Computed values

NbW3S5Se3 (Cm), sheet, 1 layer / PBE+D3(BJ) / ΔE_f -0.74 eV/atom
Si3H (P-3m1) / WC (remark: doubtful: it includes the strain energy of another functional's geometry) / ΔE_f 0.02 eV/atom
AuCu2Sn (Cmcm) / PET-OMAD-S (machine-learned potential) / ΔE_f -0.05 eV/atom
Mg2ZnCd2O5 (Cm) / DFT-LDA / ΔE_f -1.84 eV/atom